Calculated properties

transition-state theory on rev-vdW-DF2//r²SCAN+rVV10 (no better than guessing on published processes) predicts that the initial uptake of HfCl4 after the inhibitor aniline (100 Pa; a layer with a one-molecule gap in each cell wherever it stays) on disordered RuO2 layer on Ru(0001), with 3.8 OH per nm² (a model of ruthenium's native oxide) versus amorphous SiO2 with 4.1 OH per nm² (precursor gas at 10 Pa) (remark: this method missed its lab check on sticking probabilities; first steps on ideal surfaces, not a film's selectivity; one patch of a glass that a learned potential made; the slab has a lower form; this approach missed its lab check on selectivity; uptake on oxidised Ru may be too high) has a log10 of the uptake rate on oxidised Ru over that on SiO2 (150 °C) of 0.1, a log10 of the uptake rate on oxidised Ru over that on SiO2 (250 °C) of 0.4 and a log10 of the uptake rate on oxidised Ru over that on SiO2 (350 °C) of 0.8.